Computed values

Calculations on double perovskite barium magnesium tungstate with r2SCAN with the gap of HSE06, with independent particles yield a highest principal refractive index at 450 nm of 2.19. Calculations on Na₂CsBN₂ (I4/mmm) with r2SCAN with the gap of HSE06, with independent particles yield a highest principal refractive index at 450 nm of 2.06. Calculations on tetragonal calcium titanium oxide perovskite with r2SCAN with the gap of HSE06, with independent particles yield a highest principal refractive index at 450 nm of 2.39.